DFT-r2SCAN run on TiNbV (P4/nmm) finished: unscreened plasma energy of free electrons = 4.21 eV, least unscreened plasma energy over polarisations = 2.25 eV, lowest plasmon = 11.31 eV, plasmonic quality −ε1/ε2 at 633 nm = 0.26, sunlight absorbed by an opaque piece = 37 %, daylight through a 10 nm film = 22 %